First-principles data

crystal & space group & case & theory & remark & result \\
\hline
trigonal SnWTe₄ & P3m1 & - & LDA & - & DOS within ~0.2 eV of EF 0.558 states/eV per atom \\
orthorhombic Ti₃Nb₂N₅ & Immm & -1% biaxial strain parallel to (001) & PBEsol & - & DOS within ~0.2 eV of EF 0.429 states/eV per atom; avg. in-plane stress (+ = tension) -5.709 GPa \\
FeCoB2 & P21/m & +3% uniaxial strain along [001] & PBEsol & - & DOS within ~0.2 eV of EF 0.654 states/eV per atom; spin polarization near the Fermi level -64.79 %; largest atomic spin magnetic moment 1.074 Bohr magnetons; strain-induced change in total energy 4.713 meV per atom; uniaxial tensile stress (negative in compression) 7.100 GPa \\
delafossite PtCoO₂ & - & -1.5% biaxial strain parallel to (0001) & PBE & doubtful & DOS within ~0.2 eV of EF 0.221 states/eV per atom \\